According to HSE06, Be on Al's site in alpha-Al2O3 [R-3c] (in its lowest form at each charge) (remark: the supercell may bias an open shell's anisotropy; not checked against measurements) has a biaxial strain coefficient of the formation energy ((001) plane, tensile strain positive) in charge state +1, Fermi energy at the valence-band maximum of 111 meV/%, a strain derivative of the defect formation energy for uniaxial stress along [100] (tensile strain positive), charge state +1, E<sub>F</sub> at the VBM, minimum over defect orientations of 32 meV/% and a max. dE_f/dε over orientations (uniaxial stress ∥ [100], tensile ε > 0, q = +1, E<sub>F</sub> = E<sub>VBM</sub>) of 45 meV/%.
At the HSE06 level, Mn on Hf's site in HfZrO4 [Pc] (an ordered alloy, in its lowest form at each charge) (remark: the supercell may bias an open shell's anisotropy; not checked against measurements) shows a biaxial strain coefficient of the formation energy ((001) plane, tensile strain positive) in charge state -1, Fermi energy at the valence-band maximum of 79 meV/% and a formation energy change per unit tensile strain under [100] uniaxial stress, q = -1, E<sub>F</sub> at the valence band maximum of 27 meV/%.